DFT results

Compound	Symmetry	Case	Theory	Remark	Result
CoPt2Al4	R-3m	-	DFT-r2SCAN	-	average volume per atom 14.6 Å3/atom
Ge2 Sc3	R-3, No. 148	Ta_Sc center (13-fold site), on 1 of 18 sublattice sites	DFT-HSE06	-	substitution energy 1.37 eV
Co1 Ni1 Ru1 V1	Pmmm, No. 47	-	DFT-r2SCAN	doubtful	ΔHf -0.18 eV/atom
L21 VNi2Al	-	Sn_Al center, on 1 of 8 sublattice sites	DFT-r2SCAN	-	substitution energy 1.12 eV
Si4 Ta1 Ti3 V4	I4mm, No. 107	-	PET-MAD-S 1.6 (machine-learned potential)	-	frequency of the highest optical mode at Γ in the computed cell 421.8 1/cm; E_mix (ref. TaVSi and TiVSi, both P4/nmm) -4.800 meV per atom
Li2ZnGeSe4	Pc	Cd substituting for Li (site 1 of 2), 1 in 8	WC	doubtful: it includes the strain energy of another functional's geometry	substitution energy 1.87 eV
Co1 Mn1 S3 (100) surface	P2_1/m, No. 11	11.3 Å thick	DFT-HSE06	doubtful	E_vac − EF 5.79 eV
Fe1 O6 Sb2 (100) surface	P4_2/mnm, No. 136	4.7 Å thick	N12	-	E_vac − EF 6.04 eV
Rb2TcBr2I4	C2/m	(110) surface, 12.3 Å film	rVV10	-	E_vac − EF 5.32 eV
MnHgSe2	R-3m	-	DFT-r2SCAN	-	density of states within about 0.2 eV of the Fermi energy 0.114 states/eV per atom; spin polarization near the Fermi level 92.97 %; largest on-site spin moment 3.382 Bohr magnetons
MoRu2Ni2	I4mm	(110) surface, 3.7 Å film	SevenNet-0 (machine-learned potential)	-	specific surface energy 2.06 J/m²
Ag2 Cl3 Na1 (100) surface	I4/mmm, No. 139	7.8 Å thick	DFT-r2SCAN	-	CBM depth below vacuum 3.42 eV
FeNi2	P-62m	neutral Fe vacancy (site 2 of 2), 27-atom cell, Fe-rich	DFT-r2SCAN	-	defect formation enthalpy ΔHf 1.00 eV
Ca4Al2N	I41/amd	-	TM	doubtful: it includes the strain energy of another functional's geometry	ΔHf -0.47 eV/atom
Ge1 La2 Pd2	-	(100)-oriented film, around 11 Å in thickness, indices relative to the ordered structure's axes, outermost La exchanged for Y	DFT-PBEsol	-	density of states within about 0.2 eV of the Fermi energy 0.600 states/eV per atom
Mg3 Pd1 (11-20) surface	P6_3/mmc, No. 194	6.9 Å thick	DFT-PBEsol	-	E_vac − EF 3.89 eV
Ba1 Ca1 Ge2 Ni4	P-6m2, No. 187	-	DFT-PBEsol	-	density of states within about 0.4 eV of the Fermi energy 0.632 states/eV per atom
Y2ScZn	P4mm	-	PET-OMAD-S (machine-learned potential)	-	average volume per atom 24.6 Å3/atom
Ba2 O4 Ta1	I4/mmm, No. 139	v_O^{0} center (next to 1 Ta), 35-atom simulation cell, with respect to the elemental phases	DFT-HSE06	doubtful: it includes the strain energy of another functional's geometry	defect formation enthalpy ΔHf 6.33 eV
AmCl3 (americium(III) chloride)	P6_3/m, No. 176	v_Cl^{0} center, calculated in a cell of 24 atoms	PBEsol+SOC	doubtful	density of states within about 0.4 eV of the Fermi energy 1.237 states/eV per atom
F4 Ge3 Si1 Sr4	Pm, No. 6	-	PET-MAD-S 1.6+D3(BJ) (machine-learned potential)	-	G_VRH 36.87 GPa; Hill Young's modulus EH 92.49 GPa; frequency of the highest optical mode at Γ in the computed cell 334.4 1/cm; E_mix (ref. SrGeF and SrSiF, both R-3m) 1.384 meV per atom; Poisson's ratio from the Hill-averaged bulk and shear moduli 0.255; aggregate compressional wave velocity VP 4.943 km s⁻¹
As8 Hf3 Y5	R-3m, No. 166	P_As center (next to 3 Hf and 3 Y), on 1 of 16 sublattice sites	DFT-PBEsol	-	substitution energy -0.33 eV
Pb2O3 (lead sesquioxide)	P2_1/c, No. 14	(001) face, 10.8 Å thick	DFT-r2SCAN	-	specific surface energy 0.74 J/m²
Au1 La1 Sn1 (11-20) surface	P6_3mc, No. 186	7.1 Å thick	SevenNet-l3i5 (machine-learned potential)	-	specific surface energy 0.73 J/m²
Pt3 Rh2	I4/mmm, No. 139	v_Pt^{0} center (next to 4 Pt and 8 Rh), supercell of 45 atoms, under rhodium-rich conditions	DFT-HSE06	doubtful: it includes the strain energy of another functional's geometry	defect formation enthalpy ΔHf 1.16 eV
Cd4 Hg2 Se3 Te3	P3m1, No. 156	Au_Hg center (next to 1 Se and 3 Te), on 1 of 6 sublattice sites	DFT-r2SCAN	doubtful: the moment doesn't fit the electron count, so bands are partly filled on this k-mesh	M_tot per cell 0.556 Bohr magnetons; largest on-site spin moment 0.078 Bohr magnetons
As2 Ge1 Hf6	P-62m, No. 189	-	PET-OMat-S (machine-learned potential)	-	C44 79.21 GPa; Poisson's ratio from the Hill-averaged bulk and shear moduli 0.290; aggregate compressional wave velocity VP 4.238 km s⁻¹; transverse elastic wave velocity in the polycrystal 2.303 km s⁻¹; θD from elastic constants 284.6 K
Ge1 N2 Si1 V4 (11-20) surface	P-6m2, No. 187	5.9 Å thick	DFT (LDA)	-	density of states within about 0.2 eV of the Fermi energy 1.025 states/eV per atom
F1 H1 Hg1 O1	P2_12_12_1, No. 19	S_O center, on 1 of 8 sublattice sites	HSE06+D3(BJ)	-	calculated maximum bandgap in the neighbourhood of the Fermi energy 2.608 eV; calculated HOMO-LUMO gap 2.608 eV
Mg2Cd2Te3Se	C2	-	DFT-PBEsol	-	bulk modulus K 41 GPa
Cr2O3 (chromium(III) oxide)	Immm, No. 71	-	DFT-r2SCAN	not the ground state	net magnetic moment μ 1.20 μB per atom
Cs2SnCl6	P-3m1	-	DFT-r2SCAN	doubtful	mh* (harmonic average over directions) 2.786 m_0